{"formula": "CuPt2F12", "sg": "P-1", "xc": "r2SCAN+U+rVV10", "computed total gap width in the non-metallic spin channel [eV]": 3.10}